r²SCAN predicts that interstitial H in amorphous InGaZnO4 of low density (5.53 g/cm³) (168-atom sample no. 4, Fermi level at the conduction band minimum, against ½H2) (remark: a learned potential made the glass; the activation energy is too high, to judge by measurements; corrected for the glass's own relaxation) has an E_form,min + E_mig (long-range), charge +1 of 0.13 eV.